Calculated properties

| formula | case | functional | remark | result |
|---|---|---|---|---|
| α-phase Al2O3(0001) surface after hydroxylation, with an areal density of bridging OH of 15.3 nm⁻² | reaction O-WCl4* + H2O → O-WCl3(OH)* + HCl (co-reactant's ligand exchange; following O-H* + WCl5 → O-WCl4* + HCl; the grafted W is bonded to one O of the surface), 1.37 nm² cell | transition-state theory on r2SCAN+rVV10 | this method missed its lab check on barriers | common logarithm of the barrier-crossing frequency per free site, in s⁻¹, from the gas at 1 Torr and 100 °C -0.6; common logarithm of the barrier-crossing frequency per free site, in s⁻¹, from the gas at 1 Torr and 200 °C -0.1; common logarithm of the barrier-crossing frequency per free site, in s⁻¹, from the gas at 1 Torr and 300 °C 0.2; common logarithm of the barrier-crossing frequency per free site, in s⁻¹, from the gas at 1 Torr and 400 °C 0.5; base-10 logarithm of the rate constant (s⁻¹) at 100 °C, with the adsorbed state as the initial state 1.2; base-10 logarithm of the rate constant (s⁻¹) at 200 °C, with the adsorbed state as the initial state 3.6 |
| α-AlF3(01-12) with one added AlF3 unit | ligand transfer F* + B(CH3)3 → CH3* + BF(CH3)2, which hands CH3 to the added Al atom (originally bonded to 5 F), 1.92 nm² cell | transition-state theory on HSE06-D3(BJ)//r2SCAN+rVV10 | r2SCAN+rVV10 missed its lab check on barriers; a higher saddle may lie on the way; the saddle covers only a later part of the step | log10 of the gas-surface reaction rate per open site in s⁻¹ at 1 Torr and 150 °C, gas phase as the initial state -7.7; log10 of the gas-surface reaction rate per open site in s⁻¹ at 1 Torr and 250 °C, gas phase as the initial state -6.0; log10 of the gas-surface reaction rate per open site in s⁻¹ at 1 Torr and 350 °C, gas phase as the initial state -4.9; base-10 logarithm of the forward rate constant in s⁻¹ at 150 °C, with the adsorbed state as the initial state -1.8; base-10 logarithm of the forward rate constant in s⁻¹ at 250 °C, with the adsorbed state as the initial state 1.1; base-10 logarithm of the forward rate constant in s⁻¹ at 350 °C, with the adsorbed state as the initial state 3.0 |
| α-cristobalite SiO2(101) with 4.9 single silanols per nm² | reaction O-ZrI3* + H2O → O-ZrI2(OH)* + HI (co-reactant's ligand exchange; following O-H* + ZrI4 → O-ZrI3* + HI; the grafted Zr is bonded to one O and one OH of the surface), 1.63 nm² cell | transition-state theory on rev-vdW-DF2//r2SCAN+rVV10 | r2SCAN+rVV10 missed its lab check on barriers | common logarithm of the reaction rate in s⁻¹ per open site under 1 Torr of reactant gas at 200 °C 2.9; common logarithm of the reaction rate in s⁻¹ per open site under 1 Torr of reactant gas at 300 °C 2.7; common logarithm of the reaction rate in s⁻¹ per open site under 1 Torr of reactant gas at 400 °C 2.6; log_10 k(100 °C) for barrier crossing by the adsorbed reactant (k in s⁻¹) 1.5; log_10 k(200 °C) for barrier crossing by the adsorbed reactant (k in s⁻¹) 3.8; log_10 k(300 °C) for barrier crossing by the adsorbed reactant (k in s⁻¹) 5.3 |
| clean Si(111)-(2×2) adatom reconstruction | reaction GeH3SiH3(g) → GeH3* + SiH3* (dissociative adsorption; GeH3 goes to the Si adatom and SiH3 to the Si rest atom) at an adatom and the nearest rest atom (bare Si and bare Si), 1.54 nm² cell | transition-state theory on r2SCAN+rVV10 | this method missed its lab check on barriers | common logarithm of the barrier-crossing frequency per free site, in s⁻¹, from the gas at 1 Torr and 400 °C 0.6; common logarithm of the barrier-crossing frequency per free site, in s⁻¹, from the gas at 1 Torr and 600 °C 0.9; common logarithm of the barrier-crossing frequency per free site, in s⁻¹, from the gas at 1 Torr and 800 °C 1.1; common logarithm of the barrier-crossing frequency per free site, in s⁻¹, from the gas at 1 Torr and 1000 °C 1.3; base-10 logarithm of the rate constant (s⁻¹) at 400 °C, with the adsorbed state as the initial state 8.2; base-10 logarithm of the rate constant (s⁻¹) at 600 °C, with the adsorbed state as the initial state 8.9 |
| Ge(110) covered by 1 ML H (one per top Ge atom) | etch step Br2(g) → Br (held as an anion, near the surface but with no covalent bond to it) + Br (on the site's own Ge and its neighbour Ge), with the surface's Ge-Ge (the named bond) parted (the first reaction of Br2 near the Ge-Ge chain bond of (*Ge)(*GeH)2GeBr), 1.36 nm² cell | transition-state theory on HSE06-D3(BJ)//r2SCAN+rVV10 | r2SCAN+rVV10 missed its lab check on barriers; a lower path may exist; another bond may react more easily | log10 of the gas-surface reaction rate per open site in s⁻¹ at 1 Torr and 25 °C, gas phase as the initial state -7.1; log10 of the gas-surface reaction rate per open site in s⁻¹ at 1 Torr and 250 °C, gas phase as the initial state -3.2; log10 of the gas-surface reaction rate per open site in s⁻¹ at 1 Torr and 600 °C, gas phase as the initial state -1.0; base-10 logarithm of the forward rate constant in s⁻¹ at 25 °C, with the adsorbed state as the initial state -2.9; base-10 logarithm of the forward rate constant in s⁻¹ at 250 °C, with the adsorbed state as the initial state 3.7; base-10 logarithm of the forward rate constant in s⁻¹ at 600 °C, with the adsorbed state as the initial state 7.2 |
| H-covered Si0.5Ge0.5(100) surface (2×1, 1 H on each dimer atom) | etch step (*Ge)2(*SiH)Ge• + CH3Cl(g) → (*Ge)2(*SiH)GeCl + CH3(g) (the dangling bond taking Cl from CH3Cl), 1.22 nm² cell | transition-state theory on rev-vdW-DF2//r2SCAN+rVV10 | r2SCAN+rVV10 missed its lab check on barriers; one random arrangement of the alloy; semilocal DFT tends to lower or remove radicals' barriers | log10 of the elementary-step rate per free surface site in s⁻¹ from the gas at p = 1 Torr and T = 25 °C 0.4; log10 of the elementary-step rate per free surface site in s⁻¹ from the gas at p = 1 Torr and T = 250 °C 1.9; log10 of the elementary-step rate per free surface site in s⁻¹ from the gas at p = 1 Torr and T = 600 °C 2.9; log10 of the forward rate constant (s⁻¹) at 25 °C, starting from the adsorbed reactant 6.2; log10 of the forward rate constant (s⁻¹) at 250 °C, starting from the adsorbed reactant 9.0; log10 of the forward rate constant (s⁻¹) at 600 °C, starting from the adsorbed reactant 10.6 |
| β-Si3N4(0001) (NH2: 6.0/nm², NH: 6.0/nm²) | reaction N-TaCl4* + N2H4 → N-TaCl3(NHNH2)* + HCl (co-reactant's ligand exchange; following N-H* + TaCl5 → N-TaCl4* + HCl; the grafted Ta is bonded to one N of the surface; one surface proton has also moved), 1.50 nm² cell | transition-state theory on r2SCAN+rVV10 | this method missed its lab check on barriers; a higher saddle may lie on the way; other bonds change too; the products lie above the transition state | common logarithm of the reaction rate in s⁻¹ per open site under 1 Torr of reactant gas at 200 °C -2.4; common logarithm of the reaction rate in s⁻¹ per open site under 1 Torr of reactant gas at 300 °C -1.9; common logarithm of the reaction rate in s⁻¹ per open site under 1 Torr of reactant gas at 400 °C -1.6; log_10 k(100 °C) for barrier crossing by the adsorbed reactant (k in s⁻¹) -4.6; log_10 k(200 °C) for barrier crossing by the adsorbed reactant (k in s⁻¹) -1.3; log_10 k(300 °C) for barrier crossing by the adsorbed reactant (k in s⁻¹) 0.9 |
| F-covered monoclinic HfO2(-111), 18.3 F atoms/nm² | ligand transfer F* + AlCl2(CH3) → Cl* + AlFCl(CH3), which hands Cl to a top Hf atom (originally bonded to 5 F and 3 O), 1.31 nm² cell | transition-state theory on HSE06-D3(BJ)//r2SCAN+rVV10 | r2SCAN+rVV10 missed its lab check on barriers; a higher saddle may lie on the way; a lower path may exist; other bonds change too; the barrier may be largely the molecule's release from another site; the products lie above the transition state; the starting site has a lower form; the surface is metastable, as it has a lower form | log10 of the gas-surface reaction rate per open site in s⁻¹ at 1 Torr and 350 °C, gas phase as the initial state -1.6; base-10 logarithm of the forward rate constant in s⁻¹ at 150 °C, with the adsorbed state as the initial state -6.5; base-10 logarithm of the forward rate constant in s⁻¹ at 250 °C, with the adsorbed state as the initial state -2.9; base-10 logarithm of the forward rate constant in s⁻¹ at 350 °C, with the adsorbed state as the initial state -0.4 |
| clean In0.5Ga0.5As (110) facet | reaction AsH3(g) → AsH2* + H* (dissociative adsorption; AsH2 goes to the Ga atom and H to the As atom) at two bonded surface atoms (bare Ga and bare As), 1.46 nm² cell | transition-state theory on RPBE//r2SCAN+rVV10 | r2SCAN+rVV10 missed its lab check on barriers; one random arrangement of the alloy | common logarithm of the barrier-crossing frequency per free site, in s⁻¹, from the gas at 1 Torr and 400 °C -5.0; common logarithm of the barrier-crossing frequency per free site, in s⁻¹, from the gas at 1 Torr and 550 °C -3.5; common logarithm of the barrier-crossing frequency per free site, in s⁻¹, from the gas at 1 Torr and 700 °C -2.4 |
| (100)-oriented NiO with a clean surface | ligand transfer O* + CCl4 → O-CCl3* + Cl*, which hands Cl to a top Ni atom (originally bonded to 5 O), 1.38 nm² cell | transition-state theory on RPBE//r2SCAN+rVV10 | not checked against measurements; a spin crossing wasn't calculated; its electronic state is in doubt; other bonds change too | log10 of the gas-surface reaction rate per open site in s⁻¹ at 1 Torr and 150 °C, gas phase as the initial state -16.6; log10 of the gas-surface reaction rate per open site in s⁻¹ at 1 Torr and 250 °C, gas phase as the initial state -12.9; log10 of the gas-surface reaction rate per open site in s⁻¹ at 1 Torr and 350 °C, gas phase as the initial state -10.4 |
| H-covered InN(000-1) | reaction NH2(g) + H* → NH3(g) (abstraction by a radical) at a surface N atom, H on three top atoms in four, 1.30 nm² cell | transition-state theory on rev-vdW-DF2//r2SCAN+rVV10 | r2SCAN+rVV10 missed its lab check on barriers; the barrier may be largely the molecule's release from another site | common logarithm of the barrier-crossing frequency per free site, in s⁻¹, from the gas at 1 Torr and 550 °C 4.9; common logarithm of the barrier-crossing frequency per free site, in s⁻¹, from the gas at 1 Torr and 700 °C 4.8; base-10 logarithm of the rate constant (s⁻¹) at 400 °C, with the adsorbed state as the initial state 10.8; base-10 logarithm of the rate constant (s⁻¹) at 550 °C, with the adsorbed state as the initial state 11.3; base-10 logarithm of the rate constant (s⁻¹) at 700 °C, with the adsorbed state as the initial state 11.6 |
| clean InAs (110) facet | reaction SiH4(g) → SiH3* + H* (dissociative adsorption; SiH3 goes to the As atom and H to the In atom) at two bonded surface atoms (bare In and bare As), 1.57 nm² cell | transition-state theory on r2SCAN+rVV10 | this method missed its lab check on barriers | common logarithm of the barrier-crossing frequency per free site, in s⁻¹, from the gas at 1 Torr and 400 °C -4.4; common logarithm of the barrier-crossing frequency per free site, in s⁻¹, from the gas at 1 Torr and 550 °C -3.1; common logarithm of the barrier-crossing frequency per free site, in s⁻¹, from the gas at 1 Torr and 700 °C -2.1; base-10 logarithm of the rate constant (s⁻¹) at 400 °C, with the adsorbed state as the initial state 2.7; base-10 logarithm of the rate constant (s⁻¹) at 550 °C, with the adsorbed state as the initial state 4.3; base-10 logarithm of the rate constant (s⁻¹) at 700 °C, with the adsorbed state as the initial state 5.5 |
| H-passivated GaN(0001), except at the reaction site | reaction N2H4(g) + CH3* → N2H3* + CH4(g) (exchange with a surface group; the molecule's H atom bonds to the surface group's C atom, and the rest of the molecule stays on the surface) at a surface Ga atom, H on three top atoms in four, a neighbouring Ga bears H, 1.05 nm² cell | transition-state theory on rev-vdW-DF2//r2SCAN+rVV10 | not checked against measurements | common logarithm of the barrier-crossing frequency per free site, in s⁻¹, from the gas at 1 Torr and 700 °C 3.9; common logarithm of the barrier-crossing frequency per free site, in s⁻¹, from the gas at 1 Torr and 900 °C 3.3; common logarithm of the barrier-crossing frequency per free site, in s⁻¹, from the gas at 1 Torr and 1100 °C 3.0; base-10 logarithm of the rate constant (s⁻¹) at 700 °C, with the adsorbed state as the initial state 6.4; base-10 logarithm of the rate constant (s⁻¹) at 900 °C, with the adsorbed state as the initial state 7.6; base-10 logarithm of the rate constant (s⁻¹) at 1100 °C, with the adsorbed state as the initial state 8.4 |
| Ge(001)-(2×1):Cl | reaction GeH4(g) + Cl* → GeH3* + HCl(g) (exchange with a surface group; the two bonds swap partners) at a surface Sn atom next to Ge, 2.56 nm² cell | transition-state theory on ωB97M-V//r2SCAN+rVV10 with a CCSD(T) cluster correction | not checked against measurements | common logarithm of the barrier-crossing frequency per free site, in s⁻¹, from the gas at 1 Torr and 300 °C -10.1; common logarithm of the barrier-crossing frequency per free site, in s⁻¹, from the gas at 1 Torr and 400 °C -8.1; common logarithm of the barrier-crossing frequency per free site, in s⁻¹, from the gas at 1 Torr and 500 °C -6.6; base-10 logarithm of the rate constant (s⁻¹) at 300 °C, with the adsorbed state as the initial state -1.9; base-10 logarithm of the rate constant (s⁻¹) at 400 °C, with the adsorbed state as the initial state 0.2 |
| (100) surface of β-ZrF4 | ligand transfer F* + GaCl3 → Cl* + GaFCl2, which hands Cl to a top Zr atom (originally bonded to 6 F), 1.54 nm² cell | transition-state theory on rev-vdW-DF2//r2SCAN+rVV10 | r2SCAN+rVV10 missed its lab check on barriers; a higher saddle may lie on the way; the products lie above the transition state | log10 of the gas-surface reaction rate per open site in s⁻¹ at 1 Torr and 150 °C, gas phase as the initial state 4.3; log10 of the gas-surface reaction rate per open site in s⁻¹ at 1 Torr and 250 °C, gas phase as the initial state 3.5; log10 of the gas-surface reaction rate per open site in s⁻¹ at 1 Torr and 350 °C, gas phase as the initial state 2.9; base-10 logarithm of the forward rate constant in s⁻¹ at 150 °C, with the adsorbed state as the initial state 6.4; base-10 logarithm of the forward rate constant in s⁻¹ at 250 °C, with the adsorbed state as the initial state 7.5; base-10 logarithm of the forward rate constant in s⁻¹ at 350 °C, with the adsorbed state as the initial state 8.2 |
| diamond(110) covered with H | reaction H(g) + H* → H2(g) (abstraction by a radical) at a surface C atom, 1.07 nm² cell | transition-state theory on HSE06-D3(BJ)//r2SCAN+rVV10 | r2SCAN+rVV10 missed its lab check on barriers | common logarithm of the barrier-crossing frequency per free site, in s⁻¹, from the gas at 1 Torr and 700 °C 5.2; common logarithm of the barrier-crossing frequency per free site, in s⁻¹, from the gas at 1 Torr and 900 °C 5.2; common logarithm of the barrier-crossing frequency per free site, in s⁻¹, from the gas at 1 Torr and 1100 °C 5.3 |
| clean AlAs(001)-c(4×4)β | reaction Ga(CH3)3(g) → Ga(CH3)2* + CH3* (dissociative adsorption) at the two atoms of one dimer (bare As and bare As), the dimer is the middle one of its block, 1.28 nm² cell | transition-state theory on r2SCAN+rVV10 | this method missed its lab check on barriers; a lower path may exist | common logarithm of the barrier-crossing frequency per free site, in s⁻¹, from the gas at 1 Torr and 400 °C -6.3; common logarithm of the barrier-crossing frequency per free site, in s⁻¹, from the gas at 1 Torr and 550 °C -5.0; common logarithm of the barrier-crossing frequency per free site, in s⁻¹, from the gas at 1 Torr and 700 °C -4.2; base-10 logarithm of the rate constant (s⁻¹) at 400 °C, with the adsorbed state as the initial state 2.1; base-10 logarithm of the rate constant (s⁻¹) at 550 °C, with the adsorbed state as the initial state 3.9; base-10 logarithm of the rate constant (s⁻¹) at 700 °C, with the adsorbed state as the initial state 5.3 |
| clean GaSb (110) facet | reaction Zn(CH3)2(g) → ZnCH3* + CH3* (dissociative adsorption; ZnCH3 goes to the Sb atom and CH3 to the Ga atom) at two bonded surface atoms (bare Ga and bare Sb), 1.58 nm² cell | transition-state theory on rev-vdW-DF2//r2SCAN+rVV10 | r2SCAN+rVV10 missed its lab check on barriers | common logarithm of the barrier-crossing frequency per free site, in s⁻¹, from the gas at 1 Torr and 400 °C 2.4; common logarithm of the barrier-crossing frequency per free site, in s⁻¹, from the gas at 1 Torr and 550 °C 2.3; common logarithm of the barrier-crossing frequency per free site, in s⁻¹, from the gas at 1 Torr and 700 °C 2.3; base-10 logarithm of the rate constant (s⁻¹) at 400 °C, with the adsorbed state as the initial state 9.8; base-10 logarithm of the rate constant (s⁻¹) at 550 °C, with the adsorbed state as the initial state 10.3; base-10 logarithm of the rate constant (s⁻¹) at 700 °C, with the adsorbed state as the initial state 10.6 |
| otherwise clean GaAs(001)-c(4×4)α | reaction PH3(g) + Cl* → PH2* + HCl(g) (exchange with a surface group; the molecule's H atom bonds to the surface group's Cl atom, and the rest of the molecule stays on the surface) at a surface Ga atom, a neighbouring As bears H, the dimer is the middle one of its block, 1.28 nm² cell | transition-state theory on rev-vdW-DF2//r2SCAN+rVV10 | not checked against measurements; the barrier may be largely the molecule's release from another site | common logarithm of the barrier-crossing frequency per free site, in s⁻¹, from the gas at 1 Torr and 400 °C -2.7; common logarithm of the barrier-crossing frequency per free site, in s⁻¹, from the gas at 1 Torr and 550 °C -1.5; common logarithm of the barrier-crossing frequency per free site, in s⁻¹, from the gas at 1 Torr and 700 °C -0.7; base-10 logarithm of the rate constant (s⁻¹) at 400 °C, with the adsorbed state as the initial state 2.6; base-10 logarithm of the rate constant (s⁻¹) at 550 °C, with the adsorbed state as the initial state 4.6; base-10 logarithm of the rate constant (s⁻¹) at 700 °C, with the adsorbed state as the initial state 5.9 |
| bare ZnS(110) (zinc-blende phase) | etch step SOCl2(g) → Cl (on 1 Zn) + SOCl (on 1 S) (SOCl2 breaking its S-Cl bond), 1.22 nm² cell | transition-state theory on ωB97M-V//r2SCAN+rVV10 | not checked against measurements; the saddle may be that of another motion | log10 of the gas-surface reaction rate per open site in s⁻¹ at 1 Torr and 25 °C, gas phase as the initial state 4.3; log10 of the gas-surface reaction rate per open site in s⁻¹ at 1 Torr and 250 °C, gas phase as the initial state 2.9; log10 of the gas-surface reaction rate per open site in s⁻¹ at 1 Torr and 600 °C, gas phase as the initial state 2.3; base-10 logarithm of the forward rate constant in s⁻¹ at 25 °C, with the adsorbed state as the initial state 4.9; base-10 logarithm of the forward rate constant in s⁻¹ at 250 °C, with the adsorbed state as the initial state 8.3; base-10 logarithm of the forward rate constant in s⁻¹ at 600 °C, with the adsorbed state as the initial state 10.2 |
| (10-14) CoCl2 | ligand transfer Cl* + CF3COOH → CF3COO* + HCl, which hands CF3COO to a top Co atom (originally bonded to 5 Cl), 1.49 nm² cell | transition-state theory on ωB97M-V//r2SCAN+rVV10 | r2SCAN+rVV10 missed its lab check on barriers; a lower path may exist; the products lie above the transition state | log10 of the gas-surface reaction rate per open site in s⁻¹ at 1 Torr and 150 °C, gas phase as the initial state -0.7; log10 of the gas-surface reaction rate per open site in s⁻¹ at 1 Torr and 250 °C, gas phase as the initial state -0.6; log10 of the gas-surface reaction rate per open site in s⁻¹ at 1 Torr and 350 °C, gas phase as the initial state -0.5; base-10 logarithm of the forward rate constant in s⁻¹ at 150 °C, with the adsorbed state as the initial state 2.7; base-10 logarithm of the forward rate constant in s⁻¹ at 250 °C, with the adsorbed state as the initial state 4.5; base-10 logarithm of the forward rate constant in s⁻¹ at 350 °C, with the adsorbed state as the initial state 5.8 |
| clean GaAs (110) facet | reaction PH3(g) → PH2* + H* (dissociative adsorption; PH2 goes to the Ga atom and H to the Sb atom) at two bonded surface atoms (bare Ga and bare Sb), 1.35 nm² cell | transition-state theory on rev-vdW-DF2//r2SCAN+rVV10 | r2SCAN+rVV10 missed its lab check on barriers | common logarithm of the barrier-crossing frequency per free site, in s⁻¹, from the gas at 1 Torr and 400 °C -2.6; common logarithm of the barrier-crossing frequency per free site, in s⁻¹, from the gas at 1 Torr and 550 °C -1.5; common logarithm of the barrier-crossing frequency per free site, in s⁻¹, from the gas at 1 Torr and 700 °C -0.8; base-10 logarithm of the rate constant (s⁻¹) at 400 °C, with the adsorbed state as the initial state 3.3; base-10 logarithm of the rate constant (s⁻¹) at 550 °C, with the adsorbed state as the initial state 5.0; base-10 logarithm of the rate constant (s⁻¹) at 700 °C, with the adsorbed state as the initial state 6.2 |